Simulation summary

Crystal; Functional; Remark; log10(k1/s⁻¹), forward step, T = 200 °C; log10(k1/s⁻¹), forward step, T = 300 °C; log10(k1/s⁻¹), forward step, T = 400 °C; log10 of the reverse rate constant in s⁻¹ at 300 °C, per site at unit coverages
surface reaction SiH₂OH_ads → SiHOH_ads + H_ads on single-crystal Ru(101̄1); harmonic transition-state theory on rev-vdW-DF2; this method missed its lab check on barriers; 12.8; 12.8; 12.8; 9.9